Computed values

CH2N* on Si/Ti-terminated Ti5Si3(0001) was studied in rev-vdW-DF2 (remark: the program warned about an electronic state), where its work function change on adsorption (one adsorbate per 1.44 nm²) equals -0.04 eV and its highest harmonic wavenumber of the adsorbate equals 3033 cm-1.